Simulation summary

| formula | symmetry | system | method | remark | density of states within about 0.4 eV of the Fermi level [states/eV per atom] |
|---|---|---|---|---|---|
| ZrPd12Bi3 intermetallic | P4/mmm | neutral vacancy on the Pd sublattice (VPd) (site 3 of 5), 32-atom simulation cell | r²SCAN | doubtful: the average over energy may be far from the value at the Fermi level itself, and can even change the other way | 0.501 |